First-principles data

| crystal | case | functional | film refractive index at 248 nm | k_film(248 nm) |
|---|---|---|---|---|
| quadruple perovskite NdCu3Fe4O12 | gap: own, wavelength: 248, period: 100, width: 30, height: 150 | r2SCAN+U, with independent particles | 1.20 | 1.55 |